Simulation summary

According to PBEsol, the YSc2InN4 (100) surface (space group #139) (slab thickness = 9.3 Å) has a valence band maximum below the vacuum level of 3.7 eV.
According to r2SCAN, a sheet of W4Se7S (space group R3m) (2 layers) (remark: doubtful) has a valence band maximum below the vacuum level of 5.1 eV.